- Co5Ir3 [Pmm2]: BEEF-vdW D(E) averaged from about 0.2 eV below to about 0.2 eV above E_F 1.228 states/eV per atom, spin polarization near the Fermi level 4.24 %, highest spin moment of any atom 1.761 Bohr magnetons
- LaMn2NSi [Cmcm]: PBEsol spectral reflectance at 589 nm 52.41 %, refractive index n (λ = 589 nm) 3.209, extinction coefficient k at 589 nm 3.042, refractive index n (λ = 193 nm) 1.729, extinction coefficient k at 193 nm 1.999
- F6HgRb2 [Fm-3m], +0.8% uniaxial deformation along [001]: PET-OMat-S (machine-learned potential) average volume per atom 19.9 Å3/atom
- AlCe2Cu2Ga5 [Amm2]: PET-OMat-S (machine-learned potential) formation energy -0.46 eV/atom
- Co3Fe2Pt [P-3m1]: r2SCAN+rVV10 theoretical E_gap 0.00 eV
- Ge3S4Zn [R-3m]: r2SCAN+SOC theoretical E_gap 0.00 eV
- BaRuO3 [P21/m], on the lattice of SrRuO3: MACE-MPA-0 (machine-learned potential) bulk modulus 175 GPa
- BO2SeY [Cmc21]: SG4 Hill-averaged shear modulus G_H 18.47 GPa, isotropic Young's modulus in the Voigt–Reuss–Hill (VRH) scheme 49.88 GPa, VRH Poisson's ratio 0.350, polycrystalline P-wave velocity 4.679 km s⁻¹, transverse acoustic velocity v_T in polycrystalline form 2.246 km s⁻¹
- Nb2Ta2W3 [R-3m]: PET-OMat-S (machine-learned potential) bulk modulus 223 GPa
- GaRhZn2 [P21/m], (001) in-plane biaxial strain of -1%: PBEsol D(E) averaged from about 0.2 eV below to about 0.2 eV above E_F 0.385 states/eV per atom, total energy per atom referenced to zero strain 2.480 meV per atom, ⟨σ_∥⟩ (tension positive) -2.573 GPa
- Zr3PdNiCuAl3 [P-6], +0.75% biaxial strain in the (11-20) plane: PBEsol D(E) averaged from about 0.2 eV below to about 0.2 eV above E_F 0.614 states/eV per atom, total energy per atom referenced to zero strain 1.304 meV per atom, ⟨σ_∥⟩ (tension positive) 1.595 GPa
- I4Te [I41/amd]: LDA CBM effective mass 1.31 m_0
- AsSbY2 [P-3m1]: PBEsol D(E) averaged from about 0.4 eV below to about 0.4 eV above E_F 0.220 states/eV per atom, total-energy difference E − E(ordered P63/mmc) 35.80 meV per atom
- Ca2MoO4 [I4/mmm]: PBEsol D(E) averaged from about 0.2 eV below to about 0.2 eV above E_F 0.377 states/eV per atom
- Pt2S6SeTeV2 [P1]: LDA (remark: doubtful: it includes the strain energy of another functional's geometry) formation energy -0.73 eV/atom
- B3CsS5 [P1]: r2SCAN harmonic mean of the directional hole effective masses 2.119 m_0
- Ga5IrU [P4/mmm]: LDA formation energy -0.41 eV/atom
- In3N7Sc4 [I4/mmm], (001) in-plane biaxial strain of +0.5%: PBEsol average volume per atom 11.9 Å3/atom
- PdAu3Sn6 [P3m1], -1.6% biaxial strain in the (0001) plane: r2SCAN (remark: doubtful: the average over energy may be far from the value at the Fermi level itself, and can even change the other way) D(E) averaged from about 0.2 eV below to about 0.2 eV above E_F 0.403 states/eV per atom
- Ga4MnO8Zn [F-43m], (111) in-plane biaxial strain of +1%: HSE06 theoretical E_gap 2.73 eV
- O8P2TiZn [C2/m]: MACE-MPA-0 (machine-learned potential) bulk modulus 44 GPa
- Sc2Se2Te [Immm], +1% biaxial strain in the (001) plane: HSE06 theoretical smallest direct gap 2.099 eV, harmonic mean of the directional hole effective masses 0.257 m_0, total energy per atom referenced to zero strain 2.015 meV per atom, ⟨σ_∥⟩ (tension positive) 1.182 GPa
- Y2S3 [Fddd], on the lattice of Sc2S3: r2SCAN median optical transition energy E_med 6.019 eV
- AsLi6P [P-6m2]: WC Hill-averaged shear modulus G_H 30.74 GPa, isotropic Young's modulus in the Voigt–Reuss–Hill (VRH) scheme 71.58 GPa, C11 88.25 GPa, C12 20.92 GPa, C13 2.39 GPa